Crystal  Space group  Theory  Density of states within about 0.4 eV of the Fermi energy [states/eV per atom]
monoclinic Mo2HfTaC2N2  C2/m  r²SCAN+rVV10  0.428
orthorhombic Sc4GeTe3  Cmmm  r²SCAN  0.496